Simulation summary

compound & case & method & remark & radial force constant of the shortest Au–C pair [eV/Å²] & radial Au–C force constant k$_r$ (2nd closest neighbouring C atom) [eV/Å²] & Au–C stretching force constant for the 3rd nearest C atom [eV/Å²] & bond-stretching force constant k between Au and its 4th closest C atom [eV/Å²] \\
\hline
4H-silicon carbide & Au$_{Si}$, 4H phase, h site of the Si sublattice, -1 charge state, spin moment 2 μ$_B$ & PBEsol & its small supercell probably lowers the symmetry; from a small supercell, whose images affect the defect strongly; rough, as its distortion may be an artifact of one k-point; the force constants are rough; sensitive to a small gap between the defect's levels & 8.9 & 7.9 & 7.4 & 7.0 \\